Computed values

rev-vdW-DF2 run on bare NiAl(110) surface, ordered monolayer of the phosphonic acid C8H19O3P (R-PO(OH)2 → RPO3* + H2, R = octyl), coverage 3.46 molecules nm⁻², 2 per surface cell (remark: this kind of calculation missed its lab check; such changes were mostly too negative; the molecules pull a cation off the surface, and may etch it) finished: work function shift ΔΦ on coating = -1.77 eV